Computed values

calcium nitride in C2/m, #12 by r²SCAN => mass density 2.93 g/cm3, energy above the convex hull of competing phases 90 meV per atom, energy of cohesion 4.03 eV/atom; vs experiment: Ca3N2 (β, pseudohexagonal): density = 2.67 g/cm³ (theoretical (X-ray) density)